Compound, Space group, Theory, Formation energy [eV/atom]
CsSc₄SnO₂Te₂, No. 123, r2SCAN, -2.0
Nb₅Ru₃, No. 229, r2SCAN, -0.3
ScMo₃B₈, No. 69, r2SCAN, -0.5
Si₃C₃H₄, No. 44, r2SCAN, -0.2
Ir₂TaMo₃N₃, No. 186, r2SCAN, -0.5
Pd₃AgSn₄, No. 194, r2SCAN, -0.3
BaSrPd2B2N2, P4/nmm, r2SCAN, -0.9
In₇SnCAs₇S₃₂, No. 1, r2SCAN+rVV10, -0.3
Li₂Mg₂W₂O₉, No. 158, r2SCAN, -2.6
Ca2CdF6, P-62m, r2SCAN+rVV10, -3.7
CsMgMnSbO₆, No. 2, PBEsol, -1.9
LiCdBeGaO₄, No. 7, r2SCAN, -2.1
Zr₄CuAl₇, No. 164, r2SCAN, -0.6
SrNi7Al8, R-3m, r2SCAN, -0.6
Cs₁₈Br₁₉, No. 10, r2SCAN+rVV10, -2.0
Rb2GaAlF6, Fm-3m, r2SCAN+rVV10, -3.1